First-principles data

Crystal  Space group  System  Functional  Remark  Configurational energy (Amm2 ordering taken as zero) [meV atom⁻¹]
Ru₄PtNi  Cm  Cm ordering, 38% unlike pairs  HSE06  doubtful: it includes the strain energy of another functional's geometry  12.95
RuPd3Ir2Si3  Imm2  -  HSE12s+SOC  doubtful: it includes the strain energy of another functional's geometry  -0.034
CaMgZn₂Se₄  Imm2  -  LDA  doubtful: it includes the strain energy of another functional's geometry  5.220
GaAlB₂As₄  P1  -  HSE06  -  20.15